Computed values

According to r²SCAN shifted to the HSE06 gap, Rb5SbO4F2 (No. 38) has a direct optical absorption onset E_onset at 1 μm⁻¹ of 5.00 eV, a computed offset of the absorption onset above the band gap of 0.38 eV, a direct optical absorption onset E_onset at 10 μm⁻¹ of 5.40 eV, an absorption coefficient at 589 nm from direct transitions of 0.00 per μm and a theoretical maximum power conversion efficiency of a 0.5 μm thick solar cell from direct absorption of 0.0 %. According to DFT-r2SCAN, NiRhPtZn intermetallic (No. 119) has a closest Ni–Pt contact distance of 2.61 Å, a closest Ni–Rh contact distance of 2.61 Å and a closest Rh–Zn contact distance of 2.61 Å. According to r²SCAN+rVV10, Y3CTe2 (No. 71) has a free-carrier plasma energy without interband screening of 3.23 eV, a lowest bare plasma energy over all polarisations of 1.88 eV, a lowest plasmon energy of 1.16 eV, an interband transition threshold of 0.36 eV, a width of the transparency window above the plasmon of 0.33 eV and an α_s (opaque sample) of 65 %. According to DFT-r2SCAN, Rb3Na2GaF9 (rubidium sodium gallium fluoride) (No. 164) has a closest Ga–F contact distance of 1.90 Å, a closest Na–F contact distance of 2.23 Å and a closest Rb–F contact distance of 2.96 Å. According to DFT-r2SCAN, Er2CoSi2 (erbium cobalt silicide) (No. 12) has an enthalpy of formation of -0.80 eV/atom. According to DFT-r2SCAN, Y6Mg23Zn intermetallic (No. 225) has an imaginary part of the interband dielectric function at 3 eV of 8.1 and an imaginary part of the interband dielectric function at 5 eV of 2.8. At the DFT-r2SCAN level, Pd2AgSi4 (R-3m) shows a real dielectric function ε_1(633 nm) of -5.8 and an absorptive part ε_2 of the complex permittivity for 633 nm light of 17. At the DFT-r2SCAN level, Sc6HfIn5 intermetallic (No. 71) shows a computed fundamental gap including spin–orbit effects of 0.00 eV. According to r²SCAN+rVV10, Sn4SbTe3 (No. 139) has an average Bader charge of Sn of 0.60 e, an average Bader charge of Sb of -0.45 e and an average Bader charge of Te of -0.65 e. At the DFT-r2SCAN level, Ba2Mg12Sn7 intermetallic (No. 147) shows a hole eff. mass (ab plane) of 0.64 m₀ and a hole effective mass along c of 0.14 m₀. According to DFT-HSE06, K3YbP2O8 (No. 12) has a computed band gap E_g of 4.46 eV. At the DFT-r2SCAN level, Pt2AsO6 (P42/mnm) shows an atomic volume of 10.7 Å³/atom. At the DFT-r2SCAN level, BaCa5Au6 intermetallic (No. 10) shows a free-carrier plasma energy without interband screening of 5.01 eV, a lowest bare plasma energy over all polarisations of 4.95 eV, a lowest plasmon energy of 10.49 eV, a localized surface plasmon resonance quality factor −ε_1/ε_2 at 633 nm of 0.94, an α_s (opaque sample) of 35 % and a visible light transmittance of a 10 nm film of 61 %. At the DFT-HSE06 level, NiPtSe4 (nickel platinum selenide) (No. 10) shows a maximum absolute local magnetic moment on Ni (atomic-sphere integration) of 0.78 Bohr magnetons and a maximum absolute local magnetic moment on Se (atomic-sphere integration) of 0.10 Bohr magnetons. At the r²SCAN+rVV10 level, Cs2Th2S5 (cesium thorium sulfide) (No. 64) shows a closest Th–S contact distance of 2.76 Å and a closest Cs–S contact distance of 3.49 Å. According to DFT-r2SCAN, LaZn intermetallic (No. 62) has a 5d-projected local density of states at the Fermi level per eV per lanthanum atom of 0.77, a 4f-projected local density of states at the Fermi level per eV per lanthanum atom of 0.083 and a 3d-projected local density of states at the Fermi level per eV per zinc atom of 0.009. According to DFT-r2SCAN, Sc5RuCu4 intermetallic (No. 123) has an average interband dielectric loss factor ε″ over the 800–2500 nm band of 19. According to DFT-r2SCAN, Sr2Pt4ZnSn3 intermetallic (No. 115) has a N(E_F) with SOC of 0.48 per eV per atom. At the DFT-r2SCAN level, MnPd14Sb (manganese palladium antimonide) (No. 123) shows a 3d-projected local density of states at the Fermi level per eV per manganese atom of 0.13, a 4d-projected local density of states at the Fermi level per eV per palladium atom of 1.02, a 5s-projected local density of states at the Fermi level per eV per antimony atom of 0.10 and a 5p-projected local density of states at the Fermi level per eV per antimony atom of 0.33. At the r²SCAN+rVV10 level, La3Bi2Te (lanthanum bismuth telluride) (No. 71) shows a 5d-projected local density of states at the Fermi level per eV per lanthanum atom of 0.53, a 4f-projected local density of states at the Fermi level per eV per lanthanum atom of 0.096, a 6s-projected local density of states at the Fermi level per eV per bismuth atom of 0.002, a 6p-projected local density of states at the Fermi level per eV per bismuth atom of 0.084, a 5s-projected local density of states at the Fermi level per eV per tellurium atom of 0.002 and a 5p-projected local density of states at the Fermi level per eV per tellurium atom of 0.044. At the DFT-r2SCAN level, Pt2Cu2Au3 intermetallic (No. 2) shows an elastic modulus c11 of 245 GPa, an elastic modulus c12 of 163 GPa, an elastic modulus c13 of 148 GPa, an elastic modulus c22 of 219 GPa, an elastic modulus c23 of 157 GPa and an elastic modulus c33 of 226 GPa. According to DFT-r2SCAN, La8Ga2Al intermetallic (No. 12) has an enthalpy of formation of -0.28 eV/atom. At the r²SCAN+rVV10 level, AuBiSeS (No. 160) shows a m_e* (DOS) of 0.35 m₀, a conduction-band effective DOS at 300 K of 5.1e+18 cm^-3, an energy difference between the first and second conduction bands of 1.25 eV, a hole mass of 0.74 m₀, an effective hole mass for density of states calculations of 4.2 m₀ and a VB effective density of states at 300 K of 2.2e+20 cm^-3. According to r²SCAN+U, LiMnVF6 (lithium manganese vanadium fluoride) (No. 102) has a net magnetization of 0.00 Bohr magnetons per atom.